First-principles data

Within DFT-HSE06, HgVO3 (P-1) is found to have a theoretical E_g^dir of 3.04 eV.
Within r2SCAN+rVV10, GaAl4Ge3Te4 (No. 31) is found to have a mean atomic volume of 27.9 Å³ per atom.